{"formula": "Au(111) on B-ended Mo2B(001) (CuAl2 structure)", "xc": "r2SCAN+rVV10", "ideal work of separation [J/m²]": 2.73, "metal–substrate work of adhesion W_a (not exceeding 2σ_metal) [J/m²]": 2.45, "wetting angle [degrees]": 0, "interfacial distance [angstrom]": 1.74}
{"formula": "Pca21 HfO2(110) on R-3m KHoS2(10-14)", "xc": "r2SCAN+rVV10", "ideal work of separation [J/m²]": 1.17, "closest atomic contact across the interface [angstrom]": 2.10, "dipole potential step across the interface [eV]": -0.46}
{"formula": "cubic ZnSe(100)/orthorhombic ZnSb(100) stack", "xc": "r2SCAN+rVV10", "ideal work of separation [J/m²]": 1.12, "closest atomic contact across the interface [angstrom]": 2.45, "dipole potential step across the interface [eV]": 1.12}
{"formula": "hexagonal LaCu2(10-11)/cubic CrN(100) stack", "xc": "r2SCAN+rVV10", "remark": "this method failed a lab check: work of separation", "ideal work of separation [J/m²]": 1.94}